Computed values

Formula  Symmetry  Functional  Index of refraction  Birefringence
ordered Ge0.25Si0.75O2  C2, No. 5  r2SCAN, of the electrons alone, at long wavelengths  1.527  0.007
F6Mg2NaRb  P4mm, No. 99  r2SCAN, of the electrons alone, at long wavelengths  1.417  0.001
Ge3LuO9Rb3  P212121, No. 19  r2SCAN, of the electrons alone, at long wavelengths  1.656  0.045
CsBa2LaO4  Cmmm  r2SCAN, of the electrons alone, at long wavelengths  1.968  0.025
CsO8Rb2Ta  I-42m, No. 121  r2SCAN, of the electrons alone, at long wavelengths  1.634  0.024
KScTe2  R-3m, No. 166  r2SCAN, of the electrons alone, at long wavelengths  2.649  0.600
Cl4InNa3  R3m, No. 160  r2SCAN, of the electrons alone, at long wavelengths  1.870  0.032
LuO(OH)  P21/m  r2SCAN, of the electrons alone, at long wavelengths  1.893  0.069